Q: What does DFT (r2SCAN) give for Mg2SnSiN4 (space group I-42m)?
A: The atomic volume is 12 A^3/atom.

Task: estimate the PET-OMat-S (machine-learned potential) result for CuAl2-type iron digermanide (remark: without LO-TO splitting).
Answer: highest Γ-point phonon frequency 287 cm-1

Q: What does r2SCAN+rVV10 give for CaGeI$_4$ (space group No. 12)?
A: The softest optical mode frequency at q = 0 (negative if unstable) is 15.99 cm-1.

Task: estimate the PET-OMat-S (machine-learned potential) result for Cr$_4$ZrHf (space group No. 216).
Answer: ΔE$_f$ -0.1 eV/atom